Calculated properties

Compound	Symmetry	Theory	Remark	Zone-centre transverse optical phonon frequency [1/cm]
pyrophanite (MnTiO3)	R-3	r²SCAN+rVV10	the highest polar mode's	670